Simulation summary

1. ordered Hf0.5Zr0.5Al2 (space group F-43m), W substituting for Zr, 1 in 4: LAK (remark: doubtful: it includes the strain energy of another functional's geometry) substitution energy 2.3 eV
2. Sc2PBi (space group P63/mmc), As substituting for Bi, 1 in 8: r2SCAN substitution energy -1.2 eV
3. Nb3In (space group Pm-3n), Mn substituting for Nb, 1 in 24: PET-OMat-S (machine-learned potential) substitution energy 0.4 eV
4. La4GeAs2 (space group I-42d), Pb substituting for Ge, 1 in 4: PBEsol substitution energy 0.7 eV
5. MgLaCuZn (space group F-43m), Au substituting for Mg, 1 in 8: HSE06 substitution energy -0.1 eV
6. CdInGaO4 (space group Cm), F substituting for O (next to 2 Cd, 1 Ga and 1 In), 1 in 16: MS-PBEl (remark: doubtful: it includes the strain energy of another functional's geometry) substitution energy -0.7 eV
7. alpha-Sr2VO4 (space group I4/mmm), Gd substituting for vanadium, 1 in 5: r2SCAN substitution energy 0.2 eV
8. Ag6SnSb (space group P4/mmm), In substituting for Sn, 1 in 4: HSE06 (remark: doubtful) substitution energy -0.2 eV
9. Ga2Te5 (space group I4/m), Ge substituting for Te (4-fold site), 1 in 20: MACE-MPA-0 (machine-learned potential) substitution energy 0.4 eV
10. BaPdGa6 (space group P4/mmm), In substituting for Pd, 1 in 4: r²SCAN+SOC substitution energy 1.5 eV
11. lautite (CuAsS), Fe substituting for Cu, 1 in 8: r2SCAN substitution energy 0.4 eV
12. ordered Cd0.625Hg0.375Se0.25Te0.75 (space group Pmm2), P substituting for Te (site 2 of 4), 1 in 12: LDA (remark: doubtful: it includes the strain energy of another functional's geometry) substitution energy 1.2 eV